We ran DFT (r2SCAN) on Ti2CO (Fd-3m) and found that its density is 5.14 g/cm³, its energy above competing phases is -66 meV/atom, its cohesive energy is 6.91 eV/atom and its states at Fermi level is 0.34 per eV per atom.
When Li₂MnH₅ (No. 63) is calculated with DFT (PBE), the density is 2.22 g/cm³, the energy above competing phases is 8 meV/atom, the cohesive energy is 2.52 eV/atom and the states at Fermi level is 0.14 per eV per atom.
When SiH₃F₃·H₂O (No. 4) is calculated with r2SCAN+D3, the density is 1.55 g/cm³.
We ran DFT (r2SCAN) on MnRh2Bi (Fm-3m) and found that its density is 11.72 g/cm³, its energy above competing phases is 106 meV/atom, its cohesive energy is 4.30 eV/atom and its states at Fermi level is 0.40 per eV per atom.
We ran r2SCAN+U on LiMn₄CrO₈ (No. 8) and found that its density is 4.56 g/cm³ and its energy above competing phases is 27 meV/atom.
When Na₂CoO₃ (No. 36) is calculated with DFT (PBE), the density is 2.91 g/cm³, the energy above competing phases is 9 meV/atom and the cohesive energy is 4.02 eV/atom.
We ran DFT (r2SCAN) on Li₂YInO₄ (No. 119) and found that its density is 5.00 g/cm³ and its energy above competing phases is 21 meV/atom.
When LuMgPb (I4/mmm) is calculated with DFT (r2SCAN), the density is 8.94 g/cm³, the energy above competing phases is -56 meV/atom, the cohesive energy is 3.39 eV/atom and the states at Fermi level is 0.28 per eV per atom.
When LaAgAs₂ (No. 129) is calculated with DFT (r2SCAN), the density is 7.26 g/cm³, the energy above competing phases is 26 meV/atom, the cohesive energy is 4.07 eV/atom and the states at Fermi level is 0.23 per eV per atom.
We ran DFT (r2SCAN) on MnCo₂H₃ (No. 62) and found that its density is 7.26 g/cm³, its cohesive energy is 3.29 eV/atom and its states at Fermi level is 0.191 per eV per atom.
We ran DFT (PBE) on Mn4IrPt3 (I4/mmm) and found that its density is 14.45 g/cm³, its energy above competing phases is 26 meV/atom, its cohesive energy is 5.35 eV/atom and its states at Fermi level is 0.46 per eV per atom.
We ran DFT (r2SCAN) on U₂B₂C (No. 166) and found that its density is 13.50 g/cm³, its energy above competing phases is 90 meV/atom, its cohesive energy is 6.59 eV/atom and its states at Fermi level is 0.84 per eV per atom.
When CuVF₇ (No. 2) is calculated with r2SCAN+U, the density is 3.47 g/cm³ and the energy above competing phases is 12 meV/atom.
When Li₁₀Pb₂O₇ (No. 12) is calculated with DFT (r2SCAN), the density is 4.68 g/cm³, the energy above competing phases is 24 meV/atom and the cohesive energy is 3.98 eV/atom.
When Tl3Ac2Br15 (R32) is calculated with r2SCAN+rVV10, the density is 2.97 g/cm³, the energy above competing phases is 115 meV/atom and the cohesive energy is 3.04 eV/atom.
When Cu₂SiTe₃ (No. 21) is calculated with DFT (r2SCAN), the density is 5.74 g/cm³, the cohesive energy is 3.30 eV/atom and the states at Fermi level is 0.032 per eV per atom. In experiments on Cu2SiTe3 (cubic or tetragonal), the density is 5.69 g/cm³ (X-ray density, X-ray diffraction).
When FePdCl₄ (No. 15) is calculated with r2SCAN+U, the density is 3.67 g/cm³ and the energy above competing phases is 40 meV/atom.
When EuAcBe₂Si₂ (No. 194) is calculated with DFT (r2SCAN), the density is 5.97 g/cm³, the energy above competing phases is 3 meV/atom, the cohesive energy is 4.25 eV/atom and the states at Fermi level is 0.47 per eV per atom.
We ran DFT (r2SCAN) on ZrAs (No. 194) and found that its density is 6.59 g/cm³, its cohesive energy is 5.55 eV/atom and its states at Fermi level is 0.54 per eV per atom.
We ran DFT (PBE) on BaSn₂F₆ (No. 164) and found that its density is 2.79 g/cm³, its energy above competing phases is 40 meV/atom and its cohesive energy is 4.47 eV/atom.
When Ta7Te4 (I-4m2) is calculated with DFT (PBE), the density is 9.83 g/cm³, the cohesive energy is 6.10 eV/atom and the states at Fermi level is 0.73 per eV per atom.
When VO₂ (No. 62) is calculated with DFT (r2SCAN), the density is 4.19 g/cm³, the energy above competing phases is 85 meV/atom, the cohesive energy is 6.00 eV/atom and the states at Fermi level is 0.44 per eV per atom. In experiments on VO2 (P21/c), the density is 4.65 g/cm³. In experiments on VO2 (P21/c), the cohesive energy is 5.96 eV per atom (heats of formation).
We ran r2SCAN+rVV10 on Se₆Br₂ (No. 5) and found that its density is 4.33 g/cm³ and its cohesive energy is 2.40 eV/atom.
When GeI₂ (No. 92) is calculated with DFT (r2SCAN), the density is 4.59 g/cm³, the energy above competing phases is 62 meV/atom and the cohesive energy is 2.38 eV/atom. In experiments on GeI2 (P-3m1), the cohesive energy is 2.31 eV per atom (heats of formation).